Formula & System & Functional & Remark & Result \\
\hline
hydrogen-passivated Si(100)-2×1 surface with one hydrogen atom on each dimer atom & etch step H2O2(g) → H2O (near the surface, with no covalent bond to it) + O (on the site's neighbour Si and a further Si), with the surface's Si-Si parted (the first reaction of H2O2 near the Si-Si back bond of (*Si)2(*SiH)SiH; biaxially strained by -2%), supercell cross-section 1.14 nm² & transition-state theory on r2SCAN+rVV10 & this method missed its lab check on barriers; another bond may react more easily & base-10 logarithm of the reaction rate in s⁻¹ per unoccupied site, starting from the gaseous reactant at 1 Torr and 25 °C -6.1; base-10 logarithm of the reaction rate in s⁻¹ per unoccupied site, starting from the gaseous reactant at 1 Torr and 250 °C -2.3; base-10 logarithm of the reaction rate in s⁻¹ per unoccupied site, starting from the gaseous reactant at 1 Torr and 600 °C -0.1; log10 of the rate constant in s⁻¹ for reaction from the adsorbed state at 25 °C 0.0; log10 of the rate constant in s⁻¹ for reaction from the adsorbed state at 250 °C 5.3; log10 of the rate constant in s⁻¹ for reaction from the adsorbed state at 600 °C 8.2 \\
unpassivated TiN(100) surface & reaction MeOH → OMe* + H* (dissociative adsorption), periodic surface cell, 1.16 nm² & transition-state theory on rev-vdW-DF2//r2SCAN+rVV10 & r2SCAN+rVV10 missed its lab check on barriers; its electronic state is in doubt & log₁₀ of the rate of crossing the barrier from the gas, per free site, in s⁻¹, at p = 1 Torr and T = 300 °C 4.9; log₁₀ of the rate of crossing the barrier from the gas, per free site, in s⁻¹, at p = 1 Torr and T = 400 °C 4.4; log10 of the rate constant in s⁻¹ from the adsorbed state at 100 °C 9.2; log10 of the rate constant in s⁻¹ from the adsorbed state at 200 °C 9.9; log10 of the rate constant in s⁻¹ from the adsorbed state at 300 °C 10.3; log10 of the rate constant in s⁻¹ from the adsorbed state at 400 °C 10.7 \\
otherwise H-terminated 4H-SiC(0001) with bilayer steps & reaction H(g) + SiH2Cl* → SiH2* + HCl(g) (abstraction by a radical) at a surface C atom at a step's edge, H on an adjacent C, 2.62 nm² surface cell & transition-state theory on ωB97M-V//r2SCAN+rVV10 with a CCSD(T) cluster correction & r2SCAN+rVV10 missed its lab check on barriers & log₁₀ of the rate of crossing the barrier from the gas, per free site, in s⁻¹, at p = 1 Torr and T = 1100 °C 2.9; log₁₀ of the rate of crossing the barrier from the gas, per free site, in s⁻¹, at p = 1 Torr and T = 1350 °C 3.4; log₁₀ of the rate of crossing the barrier from the gas, per free site, in s⁻¹, at p = 1 Torr and T = 1600 °C 3.7 \\
clean (100) facet of MgO & etch step CCl4(g) → CCl3 (on 2 Mg) + Cl (on 2 Mg), where the CCl3 is held only through its Cl, with no bond from its C to the surface (CCl4 breaking its C-Cl bond), supercell cross-section 1.41 nm² & transition-state theory on HSE06-D3(BJ)//r2SCAN+rVV10 & not checked against measurements; the saddle may be that of another motion & base-10 logarithm of the reaction rate in s⁻¹ per unoccupied site, starting from the gaseous reactant at 1 Torr and 25 °C -11.8; base-10 logarithm of the reaction rate in s⁻¹ per unoccupied site, starting from the gaseous reactant at 1 Torr and 250 °C -5.0; base-10 logarithm of the reaction rate in s⁻¹ per unoccupied site, starting from the gaseous reactant at 1 Torr and 600 °C -1.2; log10 of the rate constant in s⁻¹ for reaction from the adsorbed state at 25 °C -11.6; log10 of the rate constant in s⁻¹ for reaction from the adsorbed state at 250 °C -0.3; log10 of the rate constant in s⁻¹ for reaction from the adsorbed state at 600 °C 5.8 \\
(111)-oriented germanium in which every top surface atom carries one Br atom & etch step (*Ge)3GeBr + HF(g) → (*Ge)2GeBrF + *GeH (HF breaking the Ge-Ge back bond), supercell cross-section 1.25 nm² & transition-state theory on HSE06-D3(BJ)//r2SCAN+rVV10 & r2SCAN+rVV10 missed its lab check on barriers; a higher saddle may lie on the way; other bonds change too & base-10 logarithm of the reaction rate in s⁻¹ per unoccupied site, starting from the gaseous reactant at 1 Torr and 25 °C -42.9; base-10 logarithm of the reaction rate in s⁻¹ per unoccupied site, starting from the gaseous reactant at 1 Torr and 250 °C -23.1; base-10 logarithm of the reaction rate in s⁻¹ per unoccupied site, starting from the gaseous reactant at 1 Torr and 600 °C -12.4; log10 of the rate constant in s⁻¹ for reaction from the adsorbed state at 25 °C -37.0; log10 of the rate constant in s⁻¹ for reaction from the adsorbed state at 250 °C -16.2 \\
α-cristobalite SiO2(101) surface with 4.9 NH2 groups per nm² & etch step (*O)2SiF2 + HF(g) → (*O)SiF3 + *OH (HF breaking the Si-O back bond, with a neighbouring group of the surface as the proton's relay; once the site has reacted with 1 HF), supercell cross-section 1.63 nm² & transition-state theory on HSE06-D3(BJ)//r2SCAN+rVV10 & r2SCAN+rVV10 missed its lab check on barriers; the surface is metastable, as it has a lower form & base-10 logarithm of the reaction rate in s⁻¹ per unoccupied site, starting from the gaseous reactant at 1 Torr and 25 °C -1.4; base-10 logarithm of the reaction rate in s⁻¹ per unoccupied site, starting from the gaseous reactant at 1 Torr and 250 °C -0.1; base-10 logarithm of the reaction rate in s⁻¹ per unoccupied site, starting from the gaseous reactant at 1 Torr and 600 °C 0.7; log10 of the rate constant in s⁻¹ for reaction from the adsorbed state at 25 °C -0.9; log10 of the rate constant in s⁻¹ for reaction from the adsorbed state at 250 °C 4.4; log10 of the rate constant in s⁻¹ for reaction from the adsorbed state at 600 °C 7.3 \\
bare monoclinic ZrO2(001) & etch step NF3(g) → F (on 2 Zr) + NF2 (near the surface, with no covalent bond to it) (NF3 breaking its N-F bond), 1.07 nm² cell & transition-state theory on rev-vdW-DF2//r2SCAN+rVV10 & not checked against measurements; the surface is metastable, as it has a lower form & log10 of the rate per vacant site in s⁻¹ for barrier crossing from the gas phase, 1 Torr and 250 °C 4.0; log10 of the rate per vacant site in s⁻¹ for barrier crossing from the gas phase, 1 Torr and 600 °C 3.4; log10 of the rate constant (s⁻¹) from the adsorbed state at 25 °C 11.9 \\
β-Si3N4(0001) slab with 6.0 NH2 and 6.0 NH surface sites per nm² & reaction N-H* + Si(NCO)4 → N-Si(NCO)3* + HNCO (first ligand exchange), slab area 1.50 nm² per cell & transition-state theory on HSE06-D3(BJ)//r2SCAN+rVV10 with a ωB97M-V cluster correction & r2SCAN+rVV10 missed its lab check on barriers; this method's largest rise lies between other states & base-10 logarithm of the forward reaction rate (s⁻¹ per vacant site) for the gaseous reactant at 1 Torr and 100 °C 3.9; base-10 logarithm of the forward reaction rate (s⁻¹ per vacant site) for the gaseous reactant at 1 Torr and 200 °C 2.4; base-10 logarithm of the forward reaction rate (s⁻¹ per vacant site) for the gaseous reactant at 1 Torr and 300 °C 1.4; base-10 logarithm of the forward reaction rate (s⁻¹ per vacant site) for the gaseous reactant at 1 Torr and 400 °C 0.8 \\
OH-functionalized amorphous InGaZnO4 (6.9 groups/nm²) & reaction O-H* + Si2H6 → O-SiH3* + SiH4 (first ligand exchange), slab area 1.16 nm² per cell & transition-state theory on r2SCAN+rVV10 & this method missed its lab check on barriers; one patch of a glass that a learned potential made & base-10 logarithm of the forward reaction rate (s⁻¹ per vacant site) for the gaseous reactant at 1 Torr and 100 °C -5.9; base-10 logarithm of the forward reaction rate (s⁻¹ per vacant site) for the gaseous reactant at 1 Torr and 200 °C -4.4; base-10 logarithm of the forward reaction rate (s⁻¹ per vacant site) for the gaseous reactant at 1 Torr and 300 °C -3.4; base-10 logarithm of the forward reaction rate (s⁻¹ per vacant site) for the gaseous reactant at 1 Torr and 400 °C -2.7; log10 of the rate constant (s⁻¹) for reaction from the adsorbed state at 100 °C -1.6; log10 of the rate constant (s⁻¹) for reaction from the adsorbed state at 200 °C 1.3 \\
bare GaAs (001) slab with a c(4×4)β surface reconstruction & reaction GeH4(g) → GeH3* + H* (dissociative adsorption) at the two atoms of one dimer (bare As and bare As), middle dimer of the dimer group, 1.28 nm² slab cell & transition-state theory on r2SCAN+rVV10 & this method missed its lab check on barriers & log₁₀ of the rate of crossing the barrier from the gas, per free site, in s⁻¹, at p = 1 Torr and T = 400 °C -7.5; log₁₀ of the rate of crossing the barrier from the gas, per free site, in s⁻¹, at p = 1 Torr and T = 550 °C -5.5; log₁₀ of the rate of crossing the barrier from the gas, per free site, in s⁻¹, at p = 1 Torr and T = 700 °C -4.1; log10 of the rate constant in s⁻¹ from the adsorbed state at 400 °C 0.0; log10 of the rate constant in s⁻¹ from the adsorbed state at 550 °C 2.2 \\
Si0.5Ge0.5(100)-(2×1), with one H on each dimer atom & etch step (*Ge)2(*SiH)Ge• + IF5(g) → (*Ge)2(*SiH)GeF + IF4(g) (the dangling bond taking F from IF5), 1.22 nm² cell & transition-state theory on HSE06-D3(BJ)//r2SCAN+rVV10 & this method missed its lab check on barriers; a barrierless path may exist; one random arrangement of the alloy; semilocal DFT tends to lower or remove radicals' barriers & base-10 logarithm of the reaction rate in s⁻¹ per unoccupied site, starting from the gaseous reactant at 1 Torr and 25 °C 3.8; base-10 logarithm of the reaction rate in s⁻¹ per unoccupied site, starting from the gaseous reactant at 1 Torr and 250 °C 3.2; base-10 logarithm of the reaction rate in s⁻¹ per unoccupied site, starting from the gaseous reactant at 1 Torr and 600 °C 3.1; log10 of the rate constant in s⁻¹ for reaction from the adsorbed state at 25 °C 9.4; log10 of the rate constant in s⁻¹ for reaction from the adsorbed state at 250 °C 11.1; log10 of the rate constant in s⁻¹ for reaction from the adsorbed state at 600 °C 12.0 \\
hydroxylated wurtzite ZnO(0001) with 5.6×10¹⁴ cm⁻² bridging OH groups & reaction O-ZnMe* + H2O → O-Zn(OH)* + CH4 (co-reactant's ligand exchange; following O-H* + ZnMe2 → O-ZnMe* + CH4; the grafted Zn is bonded to one O and one OH of the surface), periodic surface cell, 1.08 nm² & transition-state theory on HSE06-D3(BJ)//r2SCAN+rVV10 & r2SCAN+rVV10 missed its lab check on barriers; a lower path may exist; the barrier may be largely the molecule's release from another site; the polar slab has an unscreened field & log₁₀ of the rate of crossing the barrier from the gas, per free site, in s⁻¹, at p = 1 Torr and T = 200 °C -0.9; log₁₀ of the rate of crossing the barrier from the gas, per free site, in s⁻¹, at p = 1 Torr and T = 300 °C -0.5; log₁₀ of the rate of crossing the barrier from the gas, per free site, in s⁻¹, at p = 1 Torr and T = 400 °C -0.2; log10 of the rate constant in s⁻¹ from the adsorbed state at 100 °C -4.4; log10 of the rate constant in s⁻¹ from the adsorbed state at 200 °C -0.8; log10 of the rate constant in s⁻¹ from the adsorbed state at 300 °C 1.6 \\
Pt(111) surface, no adsorbates or surface termination groups & reaction O2 → O* + O* (dissociative adsorption), periodic surface cell, 1.07 nm² & transition-state theory on RPBE//r2SCAN+rVV10 & r2SCAN+rVV10 missed its lab check on barriers; its electronic state is in doubt & log₁₀ of the rate of crossing the barrier from the gas, per free site, in s⁻¹, at p = 1 Torr and T = 200 °C -3.4; log₁₀ of the rate of crossing the barrier from the gas, per free site, in s⁻¹, at p = 1 Torr and T = 300 °C -2.4; log₁₀ of the rate of crossing the barrier from the gas, per free site, in s⁻¹, at p = 1 Torr and T = 400 °C -1.7 \\
H-terminated Ge(001)-(2×1) except at the reaction site & reaction Ge2H6(g) → GeH3* + GeH3* (dissociative adsorption; GeH3 goes to the Ge atom and GeH3 to the Ga atom) at the two atoms of one dimer (bare Ge and bare Ga), periodic surface cell, 2.56 nm² & transition-state theory on HSE06-D3(BJ)//r2SCAN+rVV10 with a ωB97M-V cluster correction & r2SCAN+rVV10 missed its lab check on barriers & log₁₀ of the rate of crossing the barrier from the gas, per free site, in s⁻¹, at p = 1 Torr and T = 300 °C -1.3; log₁₀ of the rate of crossing the barrier from the gas, per free site, in s⁻¹, at p = 1 Torr and T = 400 °C -0.8; log₁₀ of the rate of crossing the barrier from the gas, per free site, in s⁻¹, at p = 1 Torr and T = 500 °C -0.4; log10 of the rate constant in s⁻¹ from the adsorbed state at 300 °C 4.4; log10 of the rate constant in s⁻¹ from the adsorbed state at 400 °C 5.7; log10 of the rate constant in s⁻¹ from the adsorbed state at 500 °C 6.6 \\
bare InAs(111)B-(2×2) & reaction H2O(g) → OH* + H* (dissociative adsorption) at two atoms of one trimer (bare As and bare As), periodic surface cell, 1.92 nm² & transition-state theory on r2SCAN+rVV10 & this method missed its lab check on barriers & log₁₀ of the rate of crossing the barrier from the gas, per free site, in s⁻¹, at p = 1 Torr and T = 400 °C -6.4; log₁₀ of the rate of crossing the barrier from the gas, per free site, in s⁻¹, at p = 1 Torr and T = 550 °C -4.7; log₁₀ of the rate of crossing the barrier from the gas, per free site, in s⁻¹, at p = 1 Torr and T = 700 °C -3.5; log10 of the rate constant in s⁻¹ from the adsorbed state at 400 °C 0.5; log10 of the rate constant in s⁻¹ from the adsorbed state at 550 °C 2.4; log10 of the rate constant in s⁻¹ from the adsorbed state at 700 °C 3.7 \\
H/AlN(000-1) & reaction GaH(g) + H* → GaH2* (insertion in a surface bond) at a surface N atom, θ(H) = 3/4, in-plane cell area 1.00 nm² & transition-state theory on r2SCAN+rVV10 & not checked against measurements & log₁₀ of the rate of crossing the barrier from the gas, per free site, in s⁻¹, at p = 1 Torr and T = 1100 °C 4.5; log₁₀ of the rate of crossing the barrier from the gas, per free site, in s⁻¹, at p = 1 Torr and T = 1350 °C 4.4; log₁₀ of the rate of crossing the barrier from the gas, per free site, in s⁻¹, at p = 1 Torr and T = 1600 °C 4.3; log10 of the rate constant in s⁻¹ from the adsorbed state at 1100 °C 9.0; log10 of the rate constant in s⁻¹ from the adsorbed state at 1350 °C 9.7; log10 of the rate constant in s⁻¹ from the adsorbed state at 1600 °C 10.2 \\
glassy HfF4 & ligand transfer F* + HBr → Br* + HF, which hands Br to a top Hf atom (originally bonded to 6 F), 1.39 nm^2 surface supercell & transition-state theory on ωB97M-V//r2SCAN+rVV10 & r2SCAN+rVV10 missed its lab check on barriers; one site of one small amorphous model; the products lie above the transition state & log10 of the rate per vacant site in s⁻¹ for barrier crossing from the gas phase, 1 Torr and 150 °C 2.1; log10 of the rate per vacant site in s⁻¹ for barrier crossing from the gas phase, 1 Torr and 250 °C 2.1; log10 of the rate per vacant site in s⁻¹ for barrier crossing from the gas phase, 1 Torr and 350 °C 2.2; log10 of the rate constant (s⁻¹) from the adsorbed state at 150 °C 7.9; log10 of the rate constant (s⁻¹) from the adsorbed state at 250 °C 8.8; log10 of the rate constant (s⁻¹) from the adsorbed state at 350 °C 9.5 \\
(0001) surface of GaN, hydrogen-terminated away from the reaction site & reaction GeH4(g) + NH2* → NH(GeH3)* + H2(g) (exchange with a surface group; the two bonds swap partners) at a surface Ga atom, 0.75 ML H coverage, H on an adjacent Ga, 1.05 nm² surface cell & transition-state theory on r2SCAN+rVV10 & not checked against measurements; the surface rearranged as it relaxed & log₁₀ of the rate of crossing the barrier from the gas, per free site, in s⁻¹, at p = 1 Torr and T = 700 °C 2.7; log₁₀ of the rate of crossing the barrier from the gas, per free site, in s⁻¹, at p = 1 Torr and T = 900 °C 2.7; log₁₀ of the rate of crossing the barrier from the gas, per free site, in s⁻¹, at p = 1 Torr and T = 1100 °C 2.8; base-10 logarithm of the rate constant (s⁻¹) at 700 °C, with an intermediate as the initial state 6.3; base-10 logarithm of the rate constant (s⁻¹) at 900 °C, with an intermediate as the initial state 7.4; base-10 logarithm of the rate constant (s⁻¹) at 1100 °C, with an intermediate as the initial state 8.2 \\
clean In-adatom InN(0001)-(2×2) surface & reaction SiH2Cl2(g) → SiH2Cl* + Cl* (dissociative adsorption; SiH2Cl goes to the In adatom and Cl to the In rest atom) at an adatom and the nearest rest atom (bare In and bare In), periodic surface cell, 1.30 nm² & transition-state theory on r2SCAN+rVV10 & this method missed its lab check on barriers; a lower path may exist; the path was followed in a higher electronic state & log₁₀ of the rate of crossing the barrier from the gas, per free site, in s⁻¹, at p = 1 Torr and T = 400 °C 1.5; log₁₀ of the rate of crossing the barrier from the gas, per free site, in s⁻¹, at p = 1 Torr and T = 550 °C 1.5; log₁₀ of the rate of crossing the barrier from the gas, per free site, in s⁻¹, at p = 1 Torr and T = 700 °C 1.6; log10 of the rate constant in s⁻¹ from the adsorbed state at 400 °C 8.4; log10 of the rate constant in s⁻¹ from the adsorbed state at 550 °C 9.1; log10 of the rate constant in s⁻¹ from the adsorbed state at 700 °C 9.6 \\
Y2O3 (bixbyite), (111) surface, no adsorbates & ligand transfer O* + CCl4 → O-CCl3* + Cl*, which hands Cl to a top Y atom (originally bonded to 5 O), 1.94 nm^2 surface supercell & transition-state theory on RPBE//r2SCAN+rVV10 & not checked against measurements; a lower path may exist; the ligand ends on another atom & log10 of the rate per vacant site in s⁻¹ for barrier crossing from the gas phase, 1 Torr and 250 °C -2.3; log10 of the rate per vacant site in s⁻¹ for barrier crossing from the gas phase, 1 Torr and 350 °C -1.5 \\
mono-F diamond(100)-(2×1), one F per dimer atom & etch step H(g) → H (on its neighbour C), with the surface's C-C parted (the first reaction of H• near the C-C back bond of (*C)2(*CF)CF), 1.01 nm^2 surface supercell & transition-state theory on r2SCAN+rVV10 & this method missed its lab check on barriers; a higher saddle may lie on the way; another bond may react more easily; semilocal DFT tends to lower or remove radicals' barriers & log10 of the rate per vacant site in s⁻¹ for barrier crossing from the gas phase, 1 Torr and 25 °C -20.1; log10 of the rate per vacant site in s⁻¹ for barrier crossing from the gas phase, 1 Torr and 250 °C -9.4; log10 of the rate per vacant site in s⁻¹ for barrier crossing from the gas phase, 1 Torr and 600 °C -3.8 \\
hydroxylated α-Al2O3(0001), with 15.3 bridging OH per nm² & reaction O-ZrCl3* + H2O → O-ZrCl2(OH)* + HCl (co-reactant's ligand exchange; following O-H* + ZrCl4 → O-ZrCl3* + HCl; the grafted Zr is bonded to one O and two OH of the surface), 1.37 nm² cell & transition-state theory on RPBE//r2SCAN+rVV10 & r2SCAN+rVV10 missed its lab check on barriers; this method's largest rise lies between other states & base-10 logarithm of the forward reaction rate (s⁻¹ per vacant site) for the gaseous reactant at 1 Torr and 100 °C -0.1; base-10 logarithm of the forward reaction rate (s⁻¹ per vacant site) for the gaseous reactant at 1 Torr and 200 °C 0.6; base-10 logarithm of the forward reaction rate (s⁻¹ per vacant site) for the gaseous reactant at 1 Torr and 300 °C 1.1; base-10 logarithm of the forward reaction rate (s⁻¹ per vacant site) for the gaseous reactant at 1 Torr and 400 °C 1.5; log10 of the rate constant (s⁻¹) for reaction from the adsorbed state at 100 °C 6.5; log10 of the rate constant (s⁻¹) for reaction from the adsorbed state at 200 °C 8.0 \\
hydroxylated monoclinic HfO2(-111), with 2.3 terminal OH and 2.3 bridging OH per nm² & reaction O-Sn(NMe2)3* + H2O → O-Sn(NMe2)2(OH)* + HNMe2 (co-reactant's ligand exchange; following O-H* + Sn(NMe2)4 → O-Sn(NMe2)3* + HNMe2; the grafted Sn is bonded to two O of the surface), 1.31 nm² cell & transition-state theory on rev-vdW-DF2//r2SCAN+rVV10 & r2SCAN+rVV10 missed its lab check on barriers; a higher saddle may lie on the way; the barrier may be largely the molecule's release from another site & log₁₀ of the rate of crossing the barrier from the gas, per free site, in s⁻¹, at p = 1 Torr and T = 300 °C 2.5; log₁₀ of the rate of crossing the barrier from the gas, per free site, in s⁻¹, at p = 1 Torr and T = 400 °C 2.5; log10 of the rate constant in s⁻¹ from the adsorbed state at 100 °C -1.3; log10 of the rate constant in s⁻¹ from the adsorbed state at 200 °C 1.9; log10 of the rate constant in s⁻¹ from the adsorbed state at 300 °C 3.9; log10 of the rate constant in s⁻¹ from the adsorbed state at 400 °C 5.4 \\
bare (010) surface of β-Ga2O3 & etch step Cl2(g) → Cl (on 1 O) + Cl (on 2 Ga), with the surface's O-Ga formed (Cl2 breaking its Cl-Cl bond), supercell cross-section 1.37 nm² & transition-state theory on RPBE//r2SCAN+rVV10 & not checked against measurements; the surface is metastable, as it has a lower form & base-10 logarithm of the reaction rate in s⁻¹ per unoccupied site, starting from the gaseous reactant at 1 Torr and 600 °C 1.0; log10 of the rate constant in s⁻¹ for reaction from the adsorbed state at 25 °C 8.3; log10 of the rate constant in s⁻¹ for reaction from the adsorbed state at 250 °C 9.9 \\